Calculated properties

hydroxylated bixbyite In2O3(111), with 3.4 bridging OH per nm², reaction O-InMe2* + N2O → O-InMe(OMe)* + N2 (oxidant's insertion; following O-H* + InMe3 → O-InMe2* + CH4; the grafted In is bonded to one O and one OH of the surface), 1.78 nm² cell
functional: r2SCAN+rVV10
Hirshfeld charge of the reacting C atom (at the transition state): -0.16 e
Hirshfeld charge of the reacting N atom (at the transition state): 0.10 e
Hirshfeld charge of the reacting O atom (at the transition state): -0.17 e
highest occupied level of the slab (after the step, with any gaseous product gone, relative to vacuum): -5.94 eV
lowest unoccupied level of the slab (after the step, with any gaseous product gone, relative to vacuum): -4.23 eV

ZrSiO4 in I41/amd, H interstitial adjacent to a vacancy on the Zr sublattice (H_i–V_Zr), charge -1, C1 symmetry, local vibrational mode: the highest of 3, mainly a stretch of O-H
functional: r²SCAN
remark: the neighbours' giving way would lower it by roughly 2%
anharmonic fundamental wavenumber (along this mode alone): 3321 cm-1
anharmonic first-overtone wavenumber: 6424 cm-1
anharmonic fundamental wavenumber (with D in place of H): 2464 cm-1
anharmonic H/D wavenumber ratio: 1.348
anharmonic change of the wavenumber (from the harmonic one): -5.8 %

In on Al's site near the interface of amorphous Al2O3 on amorphous InGa3Zn2O8, 0.0 Å into the amorphous InGa3Zn2O8 from interface 2, at a site bonded to 4 O, Fermi level at the VBM of amorphous InGa3Zn2O8, against tetragonal In and fcc Al
functional: HISS
remark: one site in one model; a hybrid's energy for a metal is a doubtful reference; not checked against measurements
formation energy (charge +1): 2.96 eV
formation energy (charge 0): 4.41 eV

bare (-111) surface of monoclinic HfO2, surface Hf atom (bonded to 6 O, and to Cl of the adsorbate; 1.3 Å below the adsorbate-free surface's top heavy atom; one of 4 alike) beside the adsorbed product of the step ZrCl4 → ZrCl3* + Cl*, coverage 0.76 per nm²
functional: r2SCAN on r2SCAN+rVV10 geometries
remark: the product may have lower forms
Bader charge of Hf (ground state): 2.62 e
Bader charge of Hf (with the core hole, counting its charge): 2.73 e
range of the initial-state Hf 4f7/2 shifts over the like atoms (highest less lowest): 0.36 eV

ordered In0.5Al0.5P in P-4m2, B atom occupying a P lattice site (B_P), with the pure elements as reservoirs
functional: r2SCAN with HSE06 band edges
remark: not checked against measurements
formation energy with Fermi level in mid gap: 3.27 eV
most stable charge with Fermi level in mid gap: -2 e

ordered Hf0.5Zr0.5O2 in Pc, La atom occupying a Zr lattice site adjacent to a Ga atom occupying a Hf lattice site (La_Zr–Ga_Hf), polar orthorhombic phase, Hf and Zr in alternate (001) planes, charge -1, spin 1/2, about C1 symmetry, nucleus: O with 2 Zr at 2.05 to 2.16 Å and 1 Hf at 2.13 Å, 2.68 Å from the atom with the most spin
functional: HSE06
remark: this charge is never the stable one
isotropic ¹⁷O hyperfine coupling a: -2.40 MHz
axial ¹⁷O hyperfine coupling b (A∥ = a + 2b): -3.03 MHz
quadrupole coupling eQVzz/h of ¹⁷O: 1.65 MHz
field-gradient asymmetry η: 0.64
net spin on the atom (in its Voronoi cell): 0.015 electrons
net p spin on the atom (in its PAW sphere): 0.014 electrons

wurtzite GaN in P63mc, Mn on Ga's site next to Zn on Ga's site, charge 0, spin 3/2, about Cs symmetry, nucleus: Mn with 4 N at 1.81 to 1.94 Å, part of the defect and with the most spin
functional: HSE06
remark: transition-metal guests' couplings missed their lab check; the orbital term is left out, and may be large
isotropic ⁵⁵Mn hyperfine coupling a: -91.4 MHz
axial ⁵⁵Mn hyperfine coupling b (A∥ = a + 2b): -40.8 MHz

a shorted capacitor of polar (Pca21) Hf0.5Zr0.5O2 (001) on Ti-ended TiN(111) and under Ir(111), 8 cation planes thick, ordered alloy, rock-salt TiN and fcc Ir strained to fit the film, abrupt single-domain model, polarization counted from cubic fluorite, at the bottom electrode
functional: PBEsol with a finer k-mesh on r2SCAN+rVV10 geometries
remark: the same calculation in r2SCAN+rVV10 missed its lab check; the top electrode is strained by up to 6.9%; includes any change in the interface's bonding
change in the electron barrier on polarization switching (pointing away from the electrode minus toward it): 0.59 eV